{"formula": "tetragonal ordered ScAgCuIn₀.₅Ga₀.₅", "sg": "No. 115", "case": "(3+3) SL", "xc": "DFT-PBEsol", "formation energy [eV per atom]": -0.33}
{"formula": "orthorhombic WNiRh", "sg": "No. 38", "case": "(1+1) SL", "xc": "DFT (r2SCAN)", "formation energy [eV per atom]": -0.11}